Calculated properties

When a substitutional Mg dopant in cubic diamond (C) (charge 0, spin 1, about C3v symmetry, nucleus: C with 3 C at 1.48 to 1.49 Å and 1 Mg at 1.86 Å, with the most spin, mean of 3 alike) is calculated with HSE06, the principal ¹³C hyperfine value (smallest in size) is 5.23 MHz, the principal ¹³C hyperfine value (middle in size) is 5.75 MHz, the principal ¹³C hyperfine value (largest in size) is 83.3 MHz and the core-polarization part of the isotropic ¹³C hyperfine coupling is -30.6 MHz.
We ran HSE06 on a vacant Si site complexed with a P atom occupying a Si lattice site in 4H-SiC (P63mc) (4H polytype, charge -2, spin 1/2, on the hexagonal site of Si and the quasi-cubic site of Si, about C1 symmetry, nucleus: C with 4 Si at 1.88 to 1.90 Å, 2.92 Å from the atom with the most spin) and found that its principal ¹³C hyperfine value (smallest in size) is 10.8 MHz, its principal ¹³C hyperfine value (middle in size) is 10.8 MHz, its principal ¹³C hyperfine value (largest in size) is 27.6 MHz and its core-polarization part of the isotropic ¹³C hyperfine coupling is -5.87 MHz.